Calculated properties

## Fe7Ti3O15 (space group Cc), (010) surface
r2SCAN+U results
adsorption energy of CO at a cation site: -0.70 eV

## Ca3V2O7 (space group Cmc21), (010)-oriented surface
r2SCAN+U results
adsorption energy of CO at a cation site: -0.28 eV